Calculated properties

PbGe5 in P-4m2
functional: hybrid DFT (HSE06)
bulk modulus: 59 GPa

HfSH2 in Pmn21
functional: DFT (r2SCAN)
crystallographic density D_x: 8.055 g/cm^3
mean nearest-neighbour distance: 2.096 Å
a: 3.422 Å
cell length b: 4.745 Å
length of lattice vector c: 5.397 Å
⟨d⟩ from the S site to its 14 NNs: 2.760 Å

silyl chloride in Cmc21, at 4 GPa
functional: PBEsol+D3
minimum optical phonon frequency ω_min at the Γ point (imaginary modes negative): 85.60 cm^-1

MgCdSnS3 in P3m1
functional: DFT-PBEsol
remark: doubtful
static dielectric constant κ: 46.8